First-principles data

formula, space group, functional, remark, formation energy per atom [eV/atom]
Ga6AlP5As2, "R3m, rhombohedral", DFT-HSE06, doubtful: it includes the strain energy of another functional's geometry, -0.52